DFT results

Q: What does DD-r2SCAN give for the La–C complex (La_Hf–C_O) in m-hafnium oxide (on the O site with 3 Hf neighbours at a mean 2.08 Å, net spin 0 μB at charge +3 and 1 μB at charge +2) (remark: it has rearranged away from the named sites; the host also self-traps holes; such barriers missed their lab check, and real ones can be far lower)?
A: The classical capture barrier from the configuration-coordinate curves (hole capture at charge +2) is 0.53 eV and the Marcus capture barrier (hole capture at charge +2) is 0.61 eV.

Task: estimate the r²SCAN result for the vacancy–N complex (V_O–N_O) in c-indium oxide (net spin 1 μB at charge +2 and 0 μB at charge +1, in a metastable form at charge +2) (remark: one charge is never the lowest (negative U); the host also self-traps holes; such barriers missed their lab check, and real ones can be far lower).
Answer: classical capture barrier from the configuration-coordinate curves (hole capture at charge +1) 0.07 eV

Q: What does DD-r2SCAN give for substitutional N on the O site (N_O) in anatase titanium dioxide (net spin 2 μB at charge +3 and 1 μB at charge +2, in a metastable form at charge +3) (remark: one charge is never the lowest (negative U); one vibration describes it poorly; the host also self-traps holes; such barriers missed their lab check, and real ones can be far lower)?
A: The classical capture barrier from the configuration-coordinate curves (hole capture at charge +2) is 0.00 eV and the Marcus capture barrier (hole capture at charge +2) is 0.00 eV.

Q: What does HSE give for Co on Al's site in alpha-Al2O3 in R-3c (net spin 3 μB at charge -1 and 2 μB at charge -2) (remark: such barriers missed their lab check, and real ones can be far lower)?
A: The classical capture barrier from the configuration-coordinate curves (electron capture at charge -1) is 0.02 eV and the Marcus capture barrier (electron capture at charge -1) is 0.01 eV.

Task: estimate the r²SCAN result for the vacancy–Ga complex (V_O–Ga_Hf) in HfZrO4 (HZO) in No. 7 (on the O site with 2 Hf + 1 Zr neighbours at a mean 2.11 Å, net spin 1 μB at charge -2 and 0 μB at charge -3) (remark: it has rearranged away from the named sites; such barriers missed their lab check, and real ones can be far lower).
Answer: classical capture barrier from the configuration-coordinate curves (electron capture at charge -2) 0.14 eV and Marcus capture barrier (electron capture at charge -2) 0.14 eV

Task: estimate the r²SCAN result for C on Si's site next to C on Si's site in diamond cubic Si in Fd-3m (net spin 0 μB at charge 0 and 1 μB at charge -1) (remark: the spin is unsure; may be a broken-symmetry spin state; the pair isn't bound at some charges; from an extrapolated curve; such barriers missed their lab check, and real ones can be far lower).
Answer: classical capture barrier from the configuration-coordinate curves (hole capture at charge -1) 0.44 eV

Task: estimate the DD-r2SCAN result for the vacancy–Al complex (V_In–Al_Zn) in InGaZnO4 (IGZO) in No. 10 (with its cations ordered, on the In site with 6 O neighbours at a mean 2.19 Å, net spin 1 μB at charge +1 and 2 μB at charge 0, in a metastable form at charge +1) (remark: the same atoms are lower as another defect; may be a broken-symmetry spin state; one charge is never the lowest (negative U); the spin is unsure; the carrier's state changes on the way, so the curve is extrapolated; from an extrapolated curve; such barriers missed their lab check, and real ones can be far lower).
Answer: classical capture barrier from the configuration-coordinate curves (electron capture at charge +1) 0.38 eV